DFT results

At the r2SCAN meta-GGA level, ZnNiCoNb [F-43m] shows a lightness (L*) of 78, a color coordinate a* of 10, a CIELAB b* (+ yellow, − blue) of 1 and a C* of 10.
According to r2SCAN meta-GGA, Pt2MnO6 [P-31m] has a magnetization M of 0.0 μB per atom.
At the r2SCAN meta-GGA level, Sn3Pt12Cr [P4/mmm] shows a plasma frequency ωp of 2.33 eV, a Fermi velocity vF (rms) of 2.06 ×10⁵ m/s, a product of electrical resistivity ρ and carrier mean free path λ of 22.5 ×10⁻¹⁶ Ω m², a ħω_p,min of 1.46 eV, a largest principal plasma frequency of 2.66 eV and a ρ × λ (best axis) of 17.4 ×10⁻¹⁶ Ω m².
At the r2SCAN+U level, Ga4Mn3AcO12 [Im-3] shows a Mn 3d orbital occupancy per atom of 4.9, an occupied Mn 3d band center relative to the valence band maximum of -2.96 eV, a Ga 4s orbital occupancy per atom of 0.5, an occupied Ga 4s band center relative to the valence band maximum of -5.86 eV, a Ga 4p orbital occupancy per atom of 0.7 and an occupied Ga 4p band center relative to the valence band maximum of -3.72 eV.
At the r2SCAN meta-GGA level, SrThF6 [Fm-3m] shows an electron density-of-states effective mass of 0.68 m0, an effective conduction band density of states (300 K) of 1.4e+19 cm^-3, an energy of the next conduction band above the lowest one of 0.15 eV, a valence-band hole effective mass of 2.3 m0, a m*_DOS,h of 24 m0 and an effective density of states for holes at T = 300 K of 2.9e+21 cm^-3.
At the r2SCAN shifted to the HSE06 gap level, GaCo5S8 [F-43m] shows a direct contribution to the absorption coefficient at 589 nm of 38 per μm and an ideal PCE at 0.5 μm absorber thickness (direct transitions only) of 18.1 %.
According to r2SCAN meta-GGA, In3ZnY2 [Pmm2] has a density of states at the Fermi level of 0.45 per eV per atom.
At the r2SCAN+U level, Pt3CuO6 [Cmmm] shows a mean Bader atomic volume of copper of 10.0 Å3, a mean Bader atomic volume of platinum of 14.1 Å3 and a mean Bader atomic volume of oxygen of 9.9 Å3.
At the r2SCAN meta-GGA level, Bi3In3Sc10 [P-62m] shows a magnitude of the Bi quadrupole coupling constant of 251 MHz and a highest ν_NQR(Bi) of 41.8 MHz.
According to r2SCAN meta-GGA, AlAu3Ca2 [Fmmm] has a NN Au–Al separation of 2.50 Å and a NN Ca–Au separation of 3.16 Å.
At the r2SCAN meta-GGA level, MoTi2Sc [P4/mmm] shows a volume-normalised absorption cross-section of a small spherical particle in water over 400–700 nm of 12 μm²/μm³ and a volume-normalised absorption cross-section of a small spherical particle in water over 700–1350 nm of 5.4 μm²/μm³.
At the r2SCAN meta-GGA level, IrKF6 [R-3] shows a bulk modulus K of 20 GPa.
At the r2SCAN+rVV10 level, ScLa2CaSe4 [P2/m] shows a reflectivity for light of wavelength 450 nm of 10 %, a reflectivity for light of wavelength 550 nm of 14 %, a reflectivity for light of wavelength 633 nm of 21 % and a reflectivity for light of wavelength 650 nm of 26 %.
According to r2SCAN+rVV10, ScPSe3 [R-3] has an ε″ (interband, 0.5 eV) of 15, an ε″ (interband, 0.75 eV) of 23, an ε″ (interband, 1 eV) of 13, an ε″ (interband, 1.25 eV) of 12, an ε″ (interband, 1.5 eV) of 2.0 and an ε″ (interband, 2 eV) of 1.1.
According to r2SCAN meta-GGA, Y5IrZn4 [P4/mmm] has a width of the photon-energy range with hyperbolic dispersion of 0.00 eV and a mean ε2 over 800–2500 nm (interband only, no Drude term) of 18.
At the r2SCAN meta-GGA level, Al2ZnPdIr2Zr3 [Amm2] shows a Zr 4d partial density of states at the Fermi level per eV per Zr atom of 0.51, an Ir 5d partial density of states at the Fermi level per eV per Ir atom of 0.30, a Pd 4d partial density of states at the Fermi level per eV per Pd atom of 0.15, a Zn 3d partial density of states at the Fermi level per eV per Zn atom of 0.007 and an Al 3p partial density of states at the Fermi level per eV per Al atom of 0.37.
At the r2SCAN meta-GGA level, the 193Ir Mössbauer spectrum of Zn8IrRh2 [Immm] shows an Ir isomer shift relative to Ir metal of -0.69 mm/s.
At the r2SCAN+rVV10 level, C13H7ClF3NO2S [P-1] shows a F 2p orbital occupancy per atom of 5.2 and an occupied F 2p band center relative to the valence band maximum of -6.00 eV.
At the r2SCAN meta-GGA level, AgPdSr4 [C2/c] shows a volume of 37 Å3/atom.
According to r2SCAN+rVV10, AuSnSe4 [C2/m] has a NN Au–Se separation of 2.50 Å and a NN Sn–Se separation of 2.70 Å.
According to r2SCAN+rVV10, BiAu2Y2 [P4/mbm] (remark: metallic, and in good metals electrons carry most of the heat) has a B/G of 3.25, a longitudinal acoustic velocity of 3.41 km/s, a transverse speed of sound of 1.59 km/s, a mean acoustic wave velocity of 1.79 km/s, a Debye temperature θD of 185 K and a theoretical minimum κL of 0.44 W m-1 K-1.
According to r2SCAN+rVV10, MnAcCsTe3 [P2_1/m] has a volume of 43 Å3/atom.
At the r2SCAN meta-GGA level, CoLaH6 [R-3m] shows a mean Bader atomic volume of lanthanum of 19.5 Å3, a mean Bader atomic volume of cobalt of 10.8 Å3 and a mean Bader atomic volume of hydrogen of 6.2 Å3.
At the r2SCAN meta-GGA level, Cd2BaSb2 [P-3m1] shows a non-SOC r2SCAN band gap of 0.27 eV.